compound  functional  result
Cu₃Au(111) in contact with B-terminated ditantalum boride (001) (CuAl2 type)  r2SCAN+rVV10  interfacial cleavage energy 3.47 J/m²; Wad (capped at 2γ_metal) 3.26 J/m²; contact angle (CA) 0 °; interfacial distance 1.54 Å
InP/In0.5Al0.5As0.9375P0.0625 on InP(001)  HSE06 + SOC  conduction band discontinuity ΔEc (positive if higher in In₀.₅Al₀.₅As₀.₉₃₇₅P₀.₀₆₂₅) 0.247 eV; valence band discontinuity ΔEv (positive if higher in InP) -0.160 eV; calculated Eg(InP) 1.384 eV; calculated Eg(In₀.₅Al₀.₅As₀.₉₃₇₅P₀.₀₆₂₅) 1.471 eV
P-43n Ag3PO4(110) on Imma NiFe2O4(100) [spinel (110)]  r2SCAN+rVV10 with HSE06 band edges  valence band discontinuity ΔEv (positive if higher in Ag₃PO₄) -0.56 eV; conduction band discontinuity ΔEc (positive if higher in Ag₃PO₄) -1.31 eV
silicon(111) with an Er₃Si₅ overlayer, with In segregation  DFT-r2SCAN  interfacial energy γ 0.57 J/m²